Computed values

## HfO2 [Pca21], Sr on Hf's site next to Sr on Hf's site, charge -1, spin 1/2, about C1 symmetry, nucleus: Hf with 7 O at 2.02 to 2.29 Å, 3.99 Å from the atom with the most spin
r2SCAN on HSE06 geometries results
remark: the electron may be partly the host's own; the isotropic part lacks core polarization
isotropic ¹⁷⁷Hf hyperfine coupling a: 25.7 MHz
axial ¹⁷⁷Hf hyperfine coupling b (A∥ = a + 2b): 6.26 MHz

## GaF₃(011̄2) with an extra GaF₃ formula unit, ligand transfer F* + Hacac → acac* + HF, which hands acac to the added Ga atom (originally bonded to 6 F), 2.01 nm² cell
transition-state theory on RPBE//r2SCAN+rVV10 results
remark: r2SCAN+rVV10 missed its lab check on barriers; a bond has opened before the start, over an unknown barrier; a higher saddle may lie on the way; the barrier may be largely the molecule's release from another site
log10 of the rate constant of crossing the barrier in s⁻¹ (from the adsorbed state, 150 °C): 3.9
log10 of the rate constant of crossing the barrier in s⁻¹ (from the adsorbed state, 250 °C): 5.6
log10 of the rate constant of crossing the barrier in s⁻¹ (from the adsorbed state, 350 °C): 6.8